First-principles data

| compound | space group | system | theory | remark | result |
|---|---|---|---|---|---|
| InAlVF6 | P312 | (2-1-14) surface, F-terminated, with InAlVF4 beneath, from the bulk band edges | r²SCAN+U | - | ionization potential 4.77 eV |
| M-LiTa3O8 | - | Li_Ta, 8f site at (0.24, 0.09, 0.75), most favorable growth conditions for the defect | r²SCAN with HSE06 band edges | - | formation energy with Fermi level in mid gap 3.18 eV |
| tetragonal YOF | P4/nmm | V_O | r²SCAN with HSE06 band edges | further charges may be stable | transition level above valence band (-1/-2) 6.14 eV; transition level below conduction band (-1/-2) 0.50 eV |
| NiPd3Si4 | P21/m | Ga at infinite dilution | DFT (r2SCAN) | it replaces Si | heat of solution at saturation -0.15 eV; change of volume 1.1 Å³ per solute atom |
| Y3Co3Al | Cmcm | (100) surface, Y3Co3Al-terminated, with Y3Co3Al beneath | DFT (r2SCAN) | - | work function 3.65 eV |
| LiNbO2 | P63/mmc | (10-11) surface, terminated by half a layer of Li, with Nb beneath | DFT (r2SCAN) | - | surface energy 1.95 J/m² |
| SbO(AsO4) | P212121 | W_Sb | hybrid DFT (HSE06) | further charges may be stable | transition level above valence band (+1/0) 3.35 eV; transition level below conduction band (+1/0) 0.62 eV |
| SbAsSe3 | P21/m | - | r²SCAN+rVV10 | - | theoretical layer band gap 0.68 eV; theoretical layer least direct gap 0.77 eV; theoretical layer band gap with spin-orbit coupling 0.66 eV |
| Sr3Al2P4 | C2/c | C_P, at (0.16, 0.08, 0.58), Wyckoff 8f | hybrid DFT (HSE06) | - | transition level above valence band (0/-1) 0.50 eV; transition level below conduction band (0/-1) 1.47 eV |
| BeAlSiO4(OH) | P21/c | (010) surface, BeOH-terminated, with O beneath | DFT (r2SCAN) | - | tensile surface stress averaged over directions -1.1 N/m |
| BaTe2 | I4/mcm | As on Te's site | DD-RSH-CAM | - | transition level above valence band (0/-1) 0.47 eV; transition level below conduction band (0/-1) 0.86 eV |
| ZrOTe | P4/nmm | N_O | hybrid DFT (HSE06) | - | transition level above valence band (0/-1) 0.02 eV; transition level below conduction band (0/-1) 1.27 eV |